Simulation summary

compound, symmetry, functional, remark, mixing energy relative to Li2TaNbO6 and Na2TaNbO6 in the R3 structure [meV atom⁻¹]
NaLiTaNbO6, "R3, rhombohedral", LDA, doubtful: it includes the strain energy of another functional's geometry, 18.19